Compound  Symmetry  Case  Theory  Remark  Result
KBaP  F-43m  (110) in-plane biaxial strain of -1.2%  AK13  doubtful  mean electron effective mass 1.40 m_e
Ti<sub>5</sub>NbCu<sub>6</sub>  Immm  -  DFT (PBEsol)  -  calculated band gap 0.00 eV